First-principles data

Compound, Case, Theory, Remark, Result
bare amorphous InGaZnO4 substrate, "Ta atom (in C10H30N5Ta; bonded to 5 N, and to O of the surface) of reacted Ta(NMe2)5 (split into C8H24N4Ta (on Ga and O) and C2H6N (on Ga)), coverage 0.86 × 10¹⁴ cm⁻²", PBEsol ΔSCF on r²SCAN+rVV10 geometries, "its lab check passed, but had no case like this; one small patch, and a learned potential made the glass; its calibration, in a metal, may not carry over; other products may be lower; less sure for a transition metal in a compound", "core-level Ta 4f7/2 binding energy (from the vacuum level of the adsorbate-free surface, calibrated to one measured line) 30.27 eV"
amorphous SiO2 with 4.1 OH per nm², "etch step (*O)2SiF2 + CH2F2(g) → (*O)SiF3 + *OCH2F (CH2F2 breaking the Si-O back bond; once the site has reacted with 1 HF), at the Si that starts bonded to F at 1.57, F at 1.58, O at 1.60 and O at 1.61 Å, whose 1.61 Å bond breaks, 1.45 nm² cell", HSE06-D3(BJ)//r²SCAN+rVV10, "not checked against measurements; one patch of a glass that a learned potential made; one site of one small amorphous model; the surface is metastable, as it has a lower form", "adsorption energy before reaction (negative if bound) -0.45 eV; reaction energy (from the separated reactants to the product) -0.36 eV; reaction energy (from the separated reactants to the product, at the best site found) -0.51 eV"